Calculated properties

an interstitial O2 molecule in amorphous In-Ga-Zn oxide (In:Ga:Zn = 5:1:6) / r²SCAN (remark: a learned potential made the glass; not checked against measurements, and a related check on crystals missed) / SD of ε(0/-2) over sites next to voids 0.14 eV / SD of ε(0/-1) over sites next to voids 0.05 eV / SD of ε(-1/-2) over sites next to voids 0.27 eV
interstitial O₂ molecule in 3:1:1 amorphous In-Ga-Zn oxide (ratio In:Ga:Zn) / DD-PBE0 (remark: a learned potential made the glass; not checked against measurements, and a related check on crystals missed) / SD of ε(0/-2) over sites next to voids 0.17 eV / SD of ε(0/-1) over sites next to voids 0.28 eV / SD of ε(-1/-2) over sites next to voids 0.19 eV
an interstitial O2 molecule in amorphous In-Ga-Zn oxide (In:Ga:Zn = 2:1:3) / HISS (remark: a learned potential made the glass; not checked against measurements, and a related check on crystals missed) / SD of ε(0/-2) over sites next to voids 0.28 eV / SD of ε(0/-1) over sites next to voids 0.33 eV / SD of ε(-1/-2) over sites next to voids 0.43 eV
single O₂ molecule in an interstitial position in amorphous InGaZnO₄ / HISS (remark: a learned potential made the glass; not checked against measurements, and a related check on crystals missed) / SD of ε(0/-2) over sites next to voids 0.20 eV / SD of ε(0/-1) over sites next to voids 0.41 eV / SD of ε(-1/-2) over sites next to voids 0.19 eV
interstitial O₂ molecule in 10:1:1 amorphous In-Ga-Zn oxide (ratio In:Ga:Zn) / HISS (remark: a learned potential made the glass; not checked against measurements, and a related check on crystals missed) / SD of ε(0/-2) over sites next to voids 0.22 eV / SD of ε(0/-1) over sites next to voids 0.22 eV / SD of ε(-1/-2) over sites next to voids 0.33 eV
(O₂)_i in a-InGaO (In:Ga = 1:2) / HSE06 (relaxed in HSE06) (remark: a learned potential made the glass; not checked against measurements, and a related check on crystals missed) / SD of ε(0/-2) over sites next to voids 0.21 eV / SD of ε(0/-1) over sites next to voids 0.34 eV / SD of ε(-1/-2) over sites next to voids 0.18 eV
single O₂ molecule in an interstitial position in amorphous In₂O₃ / HISS (remark: a learned potential made the glass; not checked against measurements, and a related check on crystals missed) / SD of ε(0/-2) over sites next to voids 0.31 eV / SD of ε(0/-1) over sites next to voids 0.48 eV / SD of ε(-1/-2) over sites next to voids 0.34 eV
an interstitial O2 molecule in amorphous In-Ga-Zn oxide (In:Ga:Zn = 4:2:3) / HISS (remark: a learned potential made the glass; not checked against measurements, and a related check on crystals missed) / SD of ε(-1/-2) over sites next to voids 0.34 eV / SD of ε(0/-2) over sites next to voids 0.30 eV / SD of ε(0/-1) over sites next to voids 0.26 eV
(O₂)_i in a-InZnO (In:Zn = 1:5) / HSE06 (relaxed in HSE06) (remark: a learned potential made the glass; not checked against measurements, and a related check on crystals missed; the sites that gave a value needn't be typical) / SD of ε(0/-2) over sites next to voids 0.31 eV / SD of ε(0/-1) over sites next to voids 0.35 eV
interstitial O₂ molecule in 1:3:6 amorphous In-Ga-Zn oxide (ratio In:Ga:Zn) / HSE06 (remark: a learned potential made the glass; not checked against measurements, and a related check on crystals missed) / SD of ε(0/-2) over sites next to voids 0.30 eV / SD of ε(0/-1) over sites next to voids 0.32 eV / SD of ε(-1/-2) over sites next to voids 0.39 eV
interstitial O₂ molecule in 1:1:2 amorphous In-Ga-Zn oxide (ratio In:Ga:Zn) / HSE06 (relaxed in HSE06) (remark: a learned potential made the glass; not checked against measurements, and a related check on crystals missed) / SD of ε(0/-2) over sites next to voids 0.25 eV / SD of ε(0/-1) over sites next to voids 0.24 eV / SD of ε(-1/-2) over sites next to voids 0.38 eV
(O₂)_i in a-InZnO (In:Zn = 1:1) / HISS (remark: a learned potential made the glass; not checked against measurements, and a related check on crystals missed) / SD of ε(0/-2) over sites next to voids 0.37 eV / SD of ε(-1/-2) over sites next to voids 0.43 eV
interstitial O₂ molecule in 5:1:3 amorphous In-Ga-Zn oxide (ratio In:Ga:Zn) / r²SCAN (remark: a learned potential made the glass; not checked against measurements, and a related check on crystals missed; the sites that gave a value needn't be typical) / SD of ε(0/-2) over sites next to voids 0.29 eV
interstitial O₂ molecule in 3:2:1 amorphous In-Ga-Zn oxide (ratio In:Ga:Zn) / DD-PBE0 (remark: a learned potential made the glass; not checked against measurements, and a related check on crystals missed) / SD of ε(0/-2) over sites next to voids 0.25 eV / SD of ε(0/-1) over sites next to voids 0.40 eV / SD of ε(-1/-2) over sites next to voids 0.23 eV